compound  case  method  remark  result
hydroxylated ($\bar{1}$11) surface of monoclinic ZrO$_{2}$, with 4.5 bridging OH groups per nm²  reaction O-H* + Hf(MeCp)2Me(OMe) → O-Hf(MeCp)2(OMe)* + CH4 (Hf(MeCp)2Me(OMe) = methoxo(methyl)bis(methylcyclopentadienyl)hafnium), surface cell area 1.33 nm²  optB88-vdW//r2SCAN+rVV10  not checked against measurements; other bonds change too  reaction energy (from the separated reactants to the adsorbed products) -3.36 eV; reaction energy (from the separated reactants to the separated products) -3.11 eV; desorption energy of the gaseous product 0.25 eV
dehydrated amorphous SiO$_{2}$ with 1.4 free OH groups per nm² and strained, exposed Si atoms  reaction GeCl4 → GeCl3* + Cl*, surface cell area 1.45 nm²  r2SCAN+rVV10  not checked against measurements; one patch of a glass that a learned potential made; the slab has a lower form  reaction energy (from the separated reactants to the adsorbed products) -1.00 eV
the reaction BH2I* → BH2* + I* on Mo(321)  -  rev-vdW-DF2  not checked against measurements  reaction energy (each species adsorbed separately) -1.37 eV
CF$_{3}$C(O)$_{2}$CHC(CF$_{3}$)O* → CHC(CF$_{3}$)O* + CF$_{3}$C(O)O* on Ir(211)  -  RPBE//rev-vdW-DF2  not checked against measurements  reaction energy (each species adsorbed separately) -1.98 eV
dissociation of adsorbed SiCl$_{3}$F into adsorbed SiCl$_{3}$ and an adsorbed F atom on Si-terminated IrSi(011) (axes b < a < c)  -  optB88-vdW//rev-vdW-DF2  not checked against measurements  reaction energy (each species adsorbed separately) -1.36 eV
the reaction MoO(OH)N* → MoON* + OH* on Mo/N-terminated β-Mo2N(001)  -  RPBE//rev-vdW-DF2  this method puts whole depositions too far uphill  reaction energy (each species adsorbed separately) 0.97 eV
hydrogen transfer from adsorbed CH$_{3}$C(C)CH to the N-terminated ε-TaN(10$\bar{1}$1) surface to form adsorbed CH$_{2}$C(C)CH  -  optB88-vdW//rev-vdW-DF2  not checked against measurements  reaction energy (each species adsorbed separately) -0.07 eV
CH$_{2}$NC(CH$_{3}$)NC(ads) → CHNC(CH$_{3}$)NC(ads) + H(ads) on the Ru(10$\bar{1}$5) surface  -  RPBE//rev-vdW-DF2  not checked against measurements  reaction energy (each species adsorbed separately) 0.03 eV
the reaction Ni(acac)* + H* → Ni* + Hacac* on Si-terminated NiSi2(111)  Hacac: acetylacetone (enol), acac: acetylacetonate  optB88-vdW//rev-vdW-DF2  this method puts whole depositions too far uphill  reaction energy (each species adsorbed separately) 0.45 eV
pristine NiAl(110)  reaction MoO2Cl2 → MoO2Cl* + Cl*, surface cell area 0.92 nm²  RPBE//r2SCAN+rVV10  not checked against measurements  reaction energy (from the separated reactants to the adsorbed products) -0.81 eV
the reaction BF3* → BF2* + F* on W(110)  -  RPBE//rev-vdW-DF2  not checked against measurements  reaction energy (each species adsorbed separately) 0.09 eV
a-HfO$_{2}$ with an OH site density of 6.7 sites/nm²  reaction [C6H6N]* + HfCl4 → Cl* + [C6H6N]HfCl3 at a full inhibitor layer of aniline (bound by aniline + OH* → C6H6N* + H2O; 4.2 per nm²), less one molecule per cell,, surface cell area 1.19 nm²  optB88-vdW//r2SCAN+rVV10  not checked against measurements; one patch of a glass that a learned potential made  reaction energy (from the separated reactants to the separated products) 0.30 eV
the reaction Ti(cyclo[CCHCHCHCHCH])(C6H6)* → Ti(C6H6)* + cyclo[CCHCHCHCHCH]* on Al-terminated γ-TiAl(110)  -  r2SCAN+rVV10//rev-vdW-DF2  this method puts whole depositions too far uphill; the energy of spin polarization is rev-vdW-DF2's; the slab's lower magnetic state isn't used  reaction energy (each species adsorbed separately) -0.13 eV
pristine TiN(100)  reaction C6H6 → C6H5* + H* (by C-H scission, on the surface's metal atoms), surface cell area 1.16 nm²  optB88-vdW//r2SCAN+rVV10  not checked against measurements; its electronic state is in doubt  reaction energy (from the separated reactants to the adsorbed products) 0.44 eV
HCHO* ⟶ CH$_{2}$* + O* at the Ni-terminated (100) facet of δ-phase Ni$_{2}$Si (lattice constants b < a < c)  -  RPBE//rev-vdW-DF2  not checked against measurements  reaction energy (each species adsorbed separately) -0.49 eV
a-Si$_{3}$N$_{4}$ slab terminated by NH$_{2}$ (4.3 nm⁻²) and NH (4.3 nm⁻²)  reaction N-H* + Si2H6 → N-SiH2(SiH3)* + H2, surface cell area 1.16 nm²  HSE06-D3(BJ)//r2SCAN+rVV10  not checked against measurements; its edge-sharing tetrahedra may be unusually reactive; one patch of a glass that a learned potential made; the slab has a lower form  reaction energy (from the separated reactants to the adsorbed products) -0.80 eV; reaction energy (from the separated reactants to the separated products) -0.72 eV; desorption energy of the gaseous product 0.08 eV
model native oxide of Mo: a-MoO$_{3}$, 4.1 OH nm⁻²  reaction O-[C3H9Si]* + Hf(NMe2)4 → O-Hf(NMe2)3* + [C3H9Si]NMe2 (Hf(NMe2)4 = tetrakis(dimethylamido)hafnium) at a full inhibitor layer of (dimethylamino)trimethylsilane (bound by SiMe3(NMe2) + H* → SiC3H9* + C2H7N; 2.7 per nm²), less one molecule per cell,, surface cell area 1.46 nm²  HSE06-D3(BJ)//r2SCAN+rVV10  not checked against measurements; its electronic state is in doubt; may be too low, as electrons probably enter the slab's coarsely sampled conduction band; one patch of a glass that a learned potential made  reaction energy (from the separated reactants to the adsorbed products) -0.53 eV
conversion of adsorbed SiH$_{4}$ and adsorbed chlorine into adsorbed SiH$_{3}$ and adsorbed HCl on Co/Si-terminated CoSi(100)  -  rev-vdW-DF2  not checked against measurements  reaction energy (each species adsorbed separately) 0.57 eV
a-WO$_{3}$ with 4.1 OH/nm² (W native oxide model)  reaction [C2H3O2]* + Hf(NMe2)4 → NMe2* + [C2H3O2]Hf(NMe2)3 (Hf(NMe2)4 = tetrakis(dimethylamido)hafnium) at a full inhibitor layer of acetic acid (bound by AcOH + OH* → C2H3O2* + H2O; 3.4 per nm²), surface cell area 1.46 nm²  optB88-vdW//r2SCAN+rVV10  not checked against measurements; may be too low, as electrons probably enter the slab's coarsely sampled conduction band; one patch of a glass that a learned potential made  reaction energy (from the separated reactants to the adsorbed products) -2.21 eV; reaction energy (from the separated reactants to the separated products) -0.89 eV
dissociation of adsorbed N$_{2}$ into 2 adsorbed N atoms on Rh(111)  -  r2SCAN+rVV10//rev-vdW-DF2  not checked against measurements; the slab's lower magnetic state isn't used  reaction energy (each species adsorbed separately) -0.54 eV
otherwise H-covered Si(001)-2×1, strained by +1.5% in its plane  reaction Cl* + H* → HCl(g) (recombinative desorption) with one atom from each of two neighbouring top atoms that aren't dimerised (SiH-Cl and SiH-H), 2.44 nm² cell  rev-vdW-DF2//r2SCAN+rVV10  not checked against measurements  reaction energy (to the separated products) 0.92 eV; reaction energy (to the adsorbed products, before desorption) 0.78 eV; desorption energy of the gaseous product 0.14 eV
the reaction Mo(CH3C(CH2)(CH3)N)((CH3)3CN)(N(CH3)2)2* → Mo((CH3)3CN)(N(CH3)2)2* + CH3C(CH2)(CH3)N* on Si-terminated tetragonal MoSi2(112)  -  optB88-vdW//rev-vdW-DF2  this method puts whole depositions too far uphill; the surface itself rearranges  reaction energy (each species adsorbed separately) -1.65 eV
H-covered (0001) surface of the 4H polytype of SiC, with bilayer steps  reaction H* + H* → H2(g) (recombinative desorption) at an atom of a step's edge and a top atom bonded to it (C-H and Si-H), 2.62 nm² supercell  HSE06-D3(BJ)//r2SCAN+rVV10  not checked against measurements  reaction energy (to the separated products) 3.12 eV; reaction energy (to the adsorbed products, before desorption) 2.96 eV; desorption energy of the gaseous product 0.16 eV
Si0.5Ge0.5(100)-(2×1), with one Cl on each dimer atom  etch step (*Si)2GeCl2 → the surface without it + GeCl2(g) (GeCl2 leaving; once the site has reacted with 1 Cl2), at a site where one Ge atom starts bonded to Cl at 2.14, Cl at 2.24, Si at 2.37, Si at 2.46 Å, 1.22 nm² cell  RPBE//r2SCAN+rVV10  not checked against measurements; includes the strain of a crowded layer; one random arrangement of the alloy  reaction energy (to the adsorbed products, before desorption) -0.61 eV